Simulation summary

1. InGa2P3 (P3m1): PBE formation energy per atom -0.3 eV atom⁻¹
2. orthorhombic NaLaTi2S6 (Amm2): LDA (remark: doubtful: it includes the strain energy of another functional's geometry) formation energy per atom -1.5 eV atom⁻¹
3. In2PN (P3m1): PBE formation energy per atom 0.1 eV atom⁻¹
4. cubic PbSbO3 (Pm-3m): PBEsol formation energy per atom -1.2 eV atom⁻¹
5. orthorhombic NbWC2 (Pmm2): PBEsol formation energy per atom -0.2 eV atom⁻¹
6. monoclinic TiTaNb3Ru5 (Pm): r2SCAN formation energy per atom -0.4 eV atom⁻¹
7. tetragonal ZnCdCuO3 (P4mm): rev-vdW-DF2 formation energy per atom -0.8 eV atom⁻¹
8. Y2InGaO6 (P-6m2): PBEsol formation energy per atom -2.7 eV atom⁻¹
9. MoIrSiGe (Pmm2): MS2 (remark: doubtful: it includes the strain energy of another functional's geometry) formation energy per atom -0.2 eV atom⁻¹
10. tetragonal Ni6PbSb (P4/mmm): PBEsol (remark: doubtful: it includes the strain energy of another functional's geometry) formation energy per atom 0.0 eV atom⁻¹
11. hexagonal InGaSSe (P-6m2): PET-OMAD-S+D3(BJ) (machine-learned potential) formation energy per atom -0.5 eV atom⁻¹
12. monoclinic ordered Na0.5Li0.5Ga4 (C2/m): r2SCAN formation energy per atom -0.2 eV atom⁻¹
13. trigonal ScGaAl2N4 (P3m1): LDA formation energy per atom -1.5 eV atom⁻¹
14. hexagonal ordered Ni2Ge0.5Si0.5 (P-6m2): PBEsol formation energy per atom -0.5 eV atom⁻¹
15. hexagonal ZrSe (P6_3/mmc): r2SCAN formation energy per atom -1.5 eV atom⁻¹
16. tetragonal CaNb2Se6 (P4_2/mnm): PBEsol (remark: doubtful: it includes the strain energy of another functional's geometry) formation energy per atom -0.8 eV atom⁻¹